Calculated properties

Task: estimate the rev-vdW-DF2 result for CC(O)CHCO adsorbed on the Ru(10-11) surface.
Answer: shortest C–Ru bond length between adsorbate and surface 2.00 Å, shortest O–Ru bond length between adsorbate and surface 2.11 Å, longest C–C bond in the adsorbed species 1.45 Å, largest C-O bond length inside the adsorbate 1.35 Å and C-H bond length of the adsorbed species 1.09 Å